DFT results

DFT-PBE run on ZrBeB [P-6m2, hexagonal] finished: V/N = 11.7 Å³/atom
DFT-r2SCAN run on LiZnSb [F-43m] finished: net spin moment = 0.00 μB per atom
DFT-PBE run on Gd2MoO5 [C2/m, monoclinic] finished: V/N = 14.0 Å³/atom
DFT-r2SCAN run on NaLi2B2O4F [Ibam, orthorhombic] finished: net spin moment = 0.00 μB per atom
DFT-PBE run on EuCuBeSi2 [P4/nmm] finished: V/N = 15.8 Å³/atom
DFT-PBE run on Ta2Au [I4/mmm, tetragonal] finished: V/N = 18.1 Å³/atom
r²SCAN+U run on Mg2Fe2O5 [P2_1/c, monoclinic] finished: V/N = 9.8 Å³/atom
DFT-PBE run on Lu4O5S [P2/m, monoclinic] finished: net spin moment = 0.00 μB per atom
r²SCAN+rVV10 run on Tl2SiCl6 [P-3m1, trigonal] finished: ΔH_f = -1.31 eV atom⁻¹
r²SCAN+rVV10 run on (SCl2)(POCl3) [P-1, triclinic] finished: V/N = 24.9 Å³/atom
r²SCAN+U+rVV10 run on Mn(HPO4)(OH) [Cc, monoclinic] finished: mass density = 3.24 g/cm³, E_compound − E_competing phases = 30 meV per atom
r²SCAN+U run on CoO (cobaltous oxide) [C2/m, monoclinic] finished: mass density = 6.42 g/cm³; vs measured: CoO (halite, Fm-3m): density = 6.45 g/cm³ (calculated from molar volume)
r²SCAN+U run on Na5Ni2O7 [C2/m] finished: mass density = 2.91 g/cm³, E_compound − E_competing phases = 211 meV per atom, D(E_F) = 0.33 per eV per atom
DD-RSH-CAM with spin-orbit coupling run on ordered AgBr0.5Cl1.5 [R-3m, rhombohedral] finished: calculated E_g^dir − E_g (DD-RSH-CAM) = 0.17 eV
r²SCAN+rVV10 run on TiNiAs [P4/nmm, tetragonal] finished: ΔH_f = -0.81 eV atom⁻¹
DFT-r2SCAN run on In6IrO12 [R-3, rhombohedral] finished: ΔH_f = -1.59 eV atom⁻¹